First-principles data

| Crystal | Symmetry | Method | Width of the magnon spectrum from mapping the energies of magnetic orders onto a spin model [meV] | Curie-Weiss temperature from energy mapping [K] | Spin-wave stiffness D from energy mapping [meV Å²] |
|---|---|---|---|---|---|
| TiVF6 | P21/c, no. 14 | r2SCAN+U fit to orders | 58 | 47 | 34 |